compound & system & functional & remark & Ga 1s XPS binding energy shift (initial-state approximation) referenced to the mean of all Ga sites in the defect-free film [eV] & ΔEB(Ga 1s, initial state) with respect to the same site in the defect-free cell [eV] \\
\hline
underdense amorphous InGaZnO4 of density 4.75 g/cm³ & Ga atom (neighbours O at 1.82, 1.83 and 1.85 Å; H at 1.62 Å; nearest metal Zn at 3.16 Å; 1.62 Å from the defect) at an O vacancy holding one H (charge -1; as H on metal; the missing O was bonded to 2 In and 1 Ga; nearest metals Ga at 1.7 Å, In at 1.9 Å, Ga at 3.3 Å, Zn at 3.6 Å and In at 3.7 Å) & r²SCAN & not checked against measurements; a learned potential made the glass; it may ionize in a larger cell; metals trap two of the electrons, and in HSE06 such forms are almost never as stable as charge +1; without the cell's charged background, about 0.2 eV higher per unit of positive charge; with the core hole its sign may differ & -0.10 & 0.08 \\
amorphous-phase Ga2O3 & Ga atom (bonded to 5 O; 3.86 Å from the defect) at an O vacancy (charge 0; the missing O was bonded to 3 Ga; nearest metals Ga at 1.5 Å, Ga at 1.7 Å, Ga at 2.0 Å, Ga at 2.8 Å and Ga at 3.1 Å) & r²SCAN & not checked against measurements; a learned potential made the glass; with the core hole its sign may differ & 0.12 & -0.01 \\
amorphous phase of In-Ga-Zn-O with 1:3:6 cation stoichiometry & Ga atom (bonded to 4 O; 3.99 Å from the defect) at interstitial H (charge -1; as H on metal; nearest metals Ga at 1.6 Å, In at 2.4 Å, Zn at 2.9 Å, Ga at 2.9 Å and Ga at 3.0 Å) & r²SCAN & not checked against measurements; a learned potential made the glass; usually not the lowest form at this charge; without the cell's charged background, about 0.2 eV higher per unit of positive charge; with the core hole its sign may differ & -0.45 & 0.04 \\
amorphous In-Ga-Zn oxide (In:Ga:Zn = 1:3:2) & Ga atom (bonded to 5 O; 3.39 Å from the defect) (the higher in shift of 2 such) at interstitial H (charge +1; as a hydroxyl; nearest metals Ga at 2.5 Å, Zn at 2.7 Å, In at 2.8 Å, Ga at 3.4 Å and Ga at 3.4 Å) & r²SCAN & not checked against measurements; a learned potential made the glass; without the cell's charged background, about 0.2 eV higher per unit of positive charge; with the core hole its sign may differ & 0.25 & 0.07 \\